Computed values

In3Al2P2As3 (Imm2), neutral As vacancy (next to 2 Al and 2 In), 30-atom cell, from the pure elements; r²SCAN; formation energy E_f: 3.51 eV
monoclinic RbCdSbBr2Cl4 (C2); GGA-PBEsol; incompressibility: 13 GPa
tetragonal SnGe (P-4m2); r2SCAN+rVV10; density of states within about 0.4 eV of the Fermi energy: 0.100 states/eV per atom
monoclinic YNiAu (P21/c); GGA-PBEsol; incompressibility: 119 GPa
monoclinic RhTeBr (C2/m), nanosheet, 3 ML; r2SCAN+D3(BJ); hole effective mass mh* harmonically averaged over directions: 1.747 m₀
tetragonal Au2In (I4/mcm), (101) surface plane, 9.1 Å thick layer; PET-OMat-S (machine-learned potential); γ_surf: 0.56 J/m2
monoclinic AlIn2GaP3Sb (Pm); r²SCAN; me*: 0.13 m₀
Mg4NbRh5 (P4/mmm), (101) surface, 12.2 Å film; r²SCAN; γ_surf: 2.01 J/m2